{"formula": "Ti3C2Si MAX phase", "case": "substitutional Zn on the Ti site (6-fold site), 1-in-24 replacement", "xc": "HSE12s", "N(E) within ~0.4 eV of EF [states/eV per atom]": 0.233}
{"formula": "rhombohedral hafnium zirconium molybdenum carbide Hf2Zr2MoC5", "sg": "#160", "xc": "HSEsol", "N(E) within ~0.4 eV of EF [states/eV per atom]": 0.165}
{"formula": "monoclinic RuCo2CuAl4 intermetallic", "sg": "#12", "case": "substitutional Mn on the Co site, 1-in-8 replacement", "xc": "DFT-r2SCAN", "N(E) within ~0.4 eV of EF [states/eV per atom]": 0.399}
{"formula": "MgY2ScC", "sg": "P4/mmm", "xc": "DFT-HSE06", "N(E) within ~0.4 eV of EF [states/eV per atom]": 0.655}
{"formula": "Pd4Si", "sg": "Fdd2", "xc": "optB88-vdW", "N(E) within ~0.4 eV of EF [states/eV per atom]": 0.486}
{"formula": "trigonal Zr3PtPd2Al3 intermetallic", "sg": "#157", "case": "substitutional Cu on the Pd site, 1-in-6 replacement", "xc": "r²SCAN+rVV10", "N(E) within ~0.4 eV of EF [states/eV per atom]": 0.623}
{"formula": "Ti6MoNi", "sg": "I4/mmm", "xc": "BEEF-vdW", "N(E) within ~0.4 eV of EF [states/eV per atom]": 1.425}
{"formula": "orthorhombic SrAl intermetallic", "sg": "#63", "case": "neutral antisite Al on the Sr sublattice, 32-atom supercell", "xc": "DFT-r2SCAN", "N(E) within ~0.4 eV of EF [states/eV per atom]": 0.595}
{"formula": "cubic ZrCu2Ga intermetallic", "sg": "#225", "case": "substitutional Al on the Ga site, 1-in-8 replacement", "xc": "r²SCAN+D3(BJ)-ATM", "N(E) within ~0.4 eV of EF [states/eV per atom]": 0.283}
{"formula": "Ti2Pt2Pd", "sg": "P4/mbm", "xc": "DFT-HSE06", "N(E) within ~0.4 eV of EF [states/eV per atom]": 0.348}
{"formula": "TaC", "sg": "I4/mmm", "case": "neutral N interstitial, under -1.6% of biaxial strain in the (001) plane, 32-atom cell", "xc": "r²SCAN+rVV10", "N(E) within ~0.4 eV of EF [states/eV per atom]": 0.262}
{"formula": "tetragonal La2Ag3CuSn4 intermetallic", "sg": "#115", "xc": "DFT (LDA)", "N(E) within ~0.4 eV of EF [states/eV per atom]": 0.375}
{"formula": "Ti2Pt", "sg": "I4/mmm", "xc": "DFT-r2SCAN", "N(E) within ~0.4 eV of EF [states/eV per atom]": 0.645}
{"formula": "triclinic In2PSb", "sg": "#2", "case": "substitutional Te on the P site (6-fold site), 1-in-9 replacement", "xc": "DFT (LDA)", "N(E) within ~0.4 eV of EF [states/eV per atom]": 0.345}
{"formula": "tetragonal Sc2NbPt9 intermetallic", "sg": "#123", "case": "substitutional Er on the Sc site, 1-in-4 replacement", "xc": "DFT-PBEsol", "remark": "doubtful", "N(E) within ~0.4 eV of EF [states/eV per atom]": 0.638}
{"formula": "orthorhombic yttrium platinum silicide Y3Pt2Si3", "sg": "#63", "case": "substitutional As on the Si site (9-fold site), 1-in-18 replacement", "xc": "rev-vdW-DF2", "N(E) within ~0.4 eV of EF [states/eV per atom]": 0.416}
{"formula": "rhombohedral BaPd2Bi3 intermetallic", "sg": "#166", "xc": "r²SCAN+SOC", "N(E) within ~0.4 eV of EF [states/eV per atom]": 0.339}
{"formula": "Ca5Ge3O", "sg": "Fmmm", "case": "In substituting for Ge (site 3 of 3), 1 in 12", "xc": "TASK", "N(E) within ~0.4 eV of EF [states/eV per atom]": 0.458}
{"formula": "trigonal Ni2Au3CuSn6 intermetallic", "sg": "#164", "xc": "HISS", "N(E) within ~0.4 eV of EF [states/eV per atom]": 0.307}
{"formula": "orthorhombic Ru3Co3CuNi intermetallic", "sg": "#25", "xc": "DFT-r2SCAN", "N(E) within ~0.4 eV of EF [states/eV per atom]": 0.912, "near-EF spin polarization [%]": -3.81, "largest single-site spin moment (m_max) [μ_B]": 2.041}
{"formula": "rhombohedral perovskite LaCuO3", "case": "substitutional P on the Cu site, 1-in-8 replacement", "xc": "DFT-PBEsol", "N(E) within ~0.4 eV of EF [states/eV per atom]": 0.286}
{"formula": "SrCa2Zn2", "sg": "C2/m", "case": "La substituting for Sr, 1 in 5", "xc": "SOGGA", "N(E) within ~0.4 eV of EF [states/eV per atom]": 0.890}
{"formula": "chromium gallium carbide MAX phase", "xc": "r²SCAN-L", "N(E) within ~0.4 eV of EF [states/eV per atom]": 0.886}
{"formula": "trigonal YScCu2Ga2 intermetallic", "sg": "#164", "case": "substitutional In on the Ga site, 1-in-12 replacement", "xc": "DFT-HSE06", "N(E) within ~0.4 eV of EF [states/eV per atom]": 0.368}
{"formula": "monoclinic tin hafnium molybdenum sulfide SnHf2MoS8", "sg": "#12", "case": "neutral antisite Sn on the Hf sublattice, 24-atom supercell", "xc": "DFT-PBEsol", "N(E) within ~0.4 eV of EF [states/eV per atom]": 0.378}
{"formula": "tetragonal vanadium germanide V7Ge", "sg": "#139", "case": "neutral vanadium vacancy (site 1 of 3), 32-atom supercell", "xc": "DFT-PBEsol", "N(E) within ~0.4 eV of EF [states/eV per atom]": 1.240}
{"formula": "Nb5Te4", "sg": "I4/m", "xc": "BEEF-vdW", "N(E) within ~0.4 eV of EF [states/eV per atom]": 0.675}
{"formula": "monoclinic Y3Ru4Bi intermetallic", "sg": "#12", "xc": "WC", "N(E) within ~0.4 eV of EF [states/eV per atom]": 0.699}
{"formula": "Y2AgCu4Ga3", "sg": "P-4m2", "xc": "DFT (LDA)", "N(E) within ~0.4 eV of EF [states/eV per atom]": 0.540}
{"formula": "orthorhombic strontium zinc indium germanide Sr2Zn4In3Ge", "sg": "#21", "case": "substitutional Hg on the Zn site (site 2 of 3), 1-in-12 replacement", "xc": "DFT-r2SCAN", "N(E) within ~0.4 eV of EF [states/eV per atom]": 0.341}
{"formula": "rhombohedral TiPd4Al3 intermetallic", "sg": "#166", "case": "neutral antisite Al on the Ti sublattice, 32-atom supercell", "xc": "DFT-r2SCAN", "N(E) within ~0.4 eV of EF [states/eV per atom]": 0.461}
{"formula": "trigonal Pt2AuAg3 intermetallic", "sg": "#164", "case": "substitutional Pb on the Ag site, 1-in-18 replacement", "xc": "DFT-HSE06", "N(E) within ~0.4 eV of EF [states/eV per atom]": 0.331}